Cs2O2Sn (P-1) was studied in r2SCAN+rVV10, where its cell volume per atom equals 27 Å³ per atom.
Within r2SCAN, Ge2NiRuY (I-4m2) is found to have a total magnetic moment per atom of 0.0 μB per atom.